formula; space group; method; result
Gd₂ReC₂; #62; r2SCAN meta-GGA; "free-carrier plasma frequency 1.73 eV; Fermi-surface rms average of vF 3.24 ×10⁵ m/s; λ × ρ0 57.0 ×10⁻¹⁶ Ω m²; smallest principal plasma frequency 1.34 eV; maximum plasma frequency 1.93 eV; ρ × λ (best axis) 46.5 ×10⁻¹⁶ Ω m²"
Rb₅O₂I; #63; r²SCAN+rVV10; "mean Bader effective charge QB of Rb 0.76 e; mean Bader effective charge QB of O -1.49 e; mean Bader effective charge QB of I -0.82 e"
Nb6CrGa; Pm-3; r2SCAN meta-GGA; "magnetisation μ0M 0.077 T; spin polarization P at the Fermi energy -33 %"
AuCN; #183; r²SCAN+rVV10; "stiffness matrix element C11 34.9 GPa; stiffness matrix element C12 14.7 GPa; stiffness matrix element C13 15.3 GPa; stiffness matrix element C33 773 GPa; stiffness matrix element C44 1.9 GPa"
Zr₃Ag₂Zn₄; #164; r2SCAN meta-GGA; "R at λ = 450 nm 52 %; R at λ = 550 nm 52 %; R at λ = 633 nm 54 %; R at λ = 650 nm 54 %"
HfS₂; #227; r2SCAN meta-GGA; "Vzz at the Hf nucleus -1.31 ×10²¹ V/m²; EFG asymmetry (Hf) 0.00; absolute value of the nuclear quadrupole coupling constant of hafnium 107 MHz; max. NQR freq. (Hf) 22.9 MHz; Vzz at the S nucleus -1.45 ×10²¹ V/m²; EFG asymmetry (S) 0.00"
YBi₃Cr₄O₁₂; #6; r²SCAN+U; "me*[010] 1.1 m₀; conduction-band effective mass at 5° from [101̄] 1.3 m₀; conduction-band effective mass at 7° from [101] 1.7 m₀"
Hf₄C₃N; #221; r2SCAN meta-GGA; "mean Bader effective charge QB of Hf 2.08 e; mean Bader effective charge QB of C -2.13 e; mean Bader effective charge QB of N -1.93 e"